Computed values

## Y3Bi2Sb in No. 164
r²SCAN+rVV10 results
plasma frequency: 2.25 eV
rms Fermi velocity: 7.18 ×10⁵ m/s
resistivity times mean free path: 71.6 ×10⁻¹⁶ Ω m²
lowest plasma frequency: 2.22 eV
highest plasma frequency: 2.26 eV
resistivity times mean free path along best axis: 70.6 ×10⁻¹⁶ Ω m²

## germanium(IV) oxide (GeO2) in No. 9
r2SCAN meta-GGA results
mean Bader basin volume (Ge): 7.9 Å³
mean Bader basin volume (O): 18.7 Å³

## V5Ru6Pt in No. 71
r2SCAN meta-GGA results
states at the Fermi level: 0.76 per eV per atom

## Bi2CoPdO6 in No. 14
r²SCAN+U results
shear modulus: 53.0 GPa
Young's modulus: 136 GPa
Poisson ratio: 0.28
density: 9.15 g/cm³
hydrostatic bulk modulus: 102 GPa
universal anisotropy index: 0.51

## Pb2CdUO6 in No. 14
r2SCAN meta-GGA results
elastic constant (C11): 120 GPa
elastic constant (C12): 47.4 GPa
elastic constant (C13): 40.6 GPa
elastic constant (C22): 106 GPa
elastic constant (C23): 47.8 GPa
elastic constant (C33): 88.9 GPa

## SrCmVO4 in No. 39
r²SCAN+U results
quadrupole coupling size (V): 6.94 MHz
highest NQR line (V): 1.40 MHz

## SrMgAgAl2 in No. 44
r2SCAN meta-GGA results
mean Bader charge (Sr): 1.36 e
mean Bader charge (Mg): 1.42 e
mean Bader charge (Ag): -1.79 e
mean Bader charge (Al): -0.49 e

## MoMnSi in No. 189
r2SCAN meta-GGA results
nearest neighbours (Mn–Si): 2.35 Å
nearest neighbours (Mo–Si): 2.59 Å